When La1 Mg2 Pd2 Si4 Y1 (C222) is calculated with HSE06, the density of states within about 0.4 eV of the Fermi level is 0.203 states/eV per atom, the shear modulus (Hill average) is 65.22 GPa, the Young's modulus (Hill average) is 161.2 GPa, the highest zone-centre vibration of the computed cell is 456.3 cm⁻¹, the energy of mixing from MgLaPdSi2 and MgYPdSi2 in the I-4m2 structure is 8.920 meV/atom and the Poisson's ratio (Hill average) is 0.235.